When the first transition state in the aqueous cleavage of the Si-C bond of Si(OH)F2-CH3 (a cluster model of a low-k organosilicate) by OH⁻ with N(CH3)4⁺ (3 further explicit waters, etchant at 1 mol/L, its parts already together, associative path; at this point: Si-O forms and 2 H transfers) is calculated with ωB97M-V/SMD//B3LYP-D4, the Si(central)–C(leaving) Wiberg index is 0.80, the q_IAO(central Si) is 1.87 e, the IAO atomic charge on the departing C atom is -0.93 e and the Wiberg index of the developing Si···O bond is 0.26.